Simulation summary

Task: estimate the r2SCAN result for the (0001) surface of δ-AuSn [P63/mmc] (ending in half a plane of Sn over Au).
Answer: mean in-plane tensile surface stress 1.9 N/m

Q: What does r2SCAN give for TaNiP (001) [Pnma] (Ta termination above P)?
A: The mean in-plane tensile surface stress is 3.1 N/m.